crystal; symmetry; system; method; remark; result
Lu2ScS4; Cm; -; SevenNet-l3i5 (machine-learned potential); -; bulk elastic modulus 60 GPa
CsO; Cmce; +2.25% uniaxial strain along [010]; DFT (r2SCAN); -; calculated direct gap Eg,dir 2.244 eV
Ga2AlBN4; P-42m; +0.75% (001) biaxial strain; DFT (r2SCAN); -; "a-axis length 4.285 angstrom; c lattice constant 4.222 angstrom; crystallographic density Dx 4.997 g/cm3; mean NN distance 1.752 angstrom; distance from boron to the closest atom in its first coordination shell 1.651 angstrom; longest B bond length in the first coordination shell 1.651 angstrom"
Cs2PbZnF6; Fm-3m; -; HSE06+BSE; -; "electron–hole binding energy of the lowest direct excitonic state 1.181 eV; first bright exciton energy EX 5.498 eV; RI at 589 nm (incl. excitons) 1.763"
ZrAuLi2; Pmm2; -; WC; -; calculated bandgap 0.00 eV
Ba2SrCaTe4; Cmmm; -; hybrid DFT (HSE06); -; "highest zone-center phonon frequency of the computed cell 154.8 cm^-1; ΔH_mix relative to Ba3CaTe4 (Cmmm) and Sr3CaTe4 (Cmmm) 26.4 meV per atom"
In2BiSbS4; P2/m; -; hybrid DFT (HSE06); -; formation energy from the elements -0.28 eV per atom
GaAsS4; I-4; -; DFT (PBEsol); -; "Voigt–Reuss–Hill shear modulus 13.80 GPa; Young's modulus (Voigt–Reuss–Hill average) 33.78 GPa; stiffness matrix element C11 37.14 GPa; stiffness matrix element C12 0.29 GPa; stiffness matrix element C13 22.62 GPa"
RbLiHgF6; P312; -; DFT (LDA); doubtful: it includes the strain energy of another functional's geometry; formation energy from the elements -1.92 eV per atom
VIrGe; F-43m; -; PBEsol+DMFT; -; "maximum long-time d-shell magnetic moment in the paramagnetic phase 0.000 μ_B; largest instantaneous d-electron local moment 1.802 μ_B"
MgCdZn2Se4; R3m; -; DFT (PBEsol); -; calculated direct gap Eg,dir 0.918 eV
LaRhTe; F-43m; -; DFT (r2SCAN); -; CBM effective mass 0.37 m₀
MoTe3S8; R-3m; -; rVV10; -; net magnetization 0.03 μ_B/atom
Sc2Ni3Pt; R-3m; -; DFT (PBEsol); -; bulk elastic modulus 172 GPa
K2HfBr6 (potassium hexabromohafnate); C2/m; -; PET-MAD-S 1.6 (machine-learned potential); -; formation energy from the elements -1.96 eV per atom
Ga2Al2As3Sb; Amm2; -; DFT (PBEsol); -; formation energy from the elements -0.28 eV per atom